Calculated properties

At the GGA-PBEsol level, the band of the antisymmetric Si-O stretch of O bonded to two Si (one mode per cell) at the reacting site after the step O-H* + SiH2I2 → O-SiH2I* + HI on hydroxylated α-cristobalite SiO2(101) (single silanols, 4.9 OH/nm²) (simulation cell of 1.6 nm²) (remark: not checked against measurements; the product may have lower forms; rough, from few k-points) shows an infrared intensity (per cell, summed over both in-plane directions) of 150 km/mol. According to r²SCAN, a H_i-F_O pair in HZO (HfZrO4) [Pc] (polar orthorhombic phase, Hf and Zr in alternate (001) planes, charge 0, at a 3-fold site of O, C1 symmetry, atom: the defect's F, with 1 H, 2 Hf, 2 Zr and 5 O as neighbours) has an on-site force constant (stiffest axis, with all other atoms held) of 15.1 eV/Å², an on-site force constant (middle axis, with all other atoms held) of 6.91 eV/Å² and an on-site force constant (softest axis, with all other atoms held) of 5.76 eV/Å². According to ωB97M-V//ωB97X-D3(BJ), the gas-phase ion-pair formation e⁻ + Se(OH)(OEt) → Se(OEt)⁺ + OH⁻ + e⁻ (remark: not checked against measurements) has a thermochemical threshold energy at 0 K of 9.69 eV. According to r²SCAN, oxygen vacancy in amorphous Ga–Zn–O (Ga:Zn = 1:5) (150-atom model no. 1, E_F = E_CBM, chemical potential from ½O2) (remark: a learned potential made the glass; not checked against measurements) has a formation energy at the most stable site (charge 0) of 3.03 eV.